Simulation summary

| crystal | case | method | remark | log10 of the site-normalized net reaction rate in s⁻¹ at 150 °C, with competing channels neglected | log10 of the site-normalized net reaction rate in s⁻¹ at 250 °C, with competing channels neglected | log10 of the site-normalized net reaction rate in s⁻¹ at 350 °C, with competing channels neglected |
|---|---|---|---|---|---|---|
| a-SiO2 (4.1 OH/nm²) | reaction [C2F3O2]* + Mo(CO)6 → [C2F3O2]Mo(CO)5* + CO at a full inhibitor layer of CF3COOH (bound by CF3COOH + OH* → C2O2F3* + H2O; 3.4 per nm²), 1.45 nm² periodic slab, gas held at 10 Pa | transition-state theory on ωB97M-V//r2SCAN+rVV10 | not checked against measurements; an unconfirmed saddle; one patch of a glass that a learned potential made; the slab has a lower form; with estimated vibrations | -9.6 | -7.7 | -6.4 |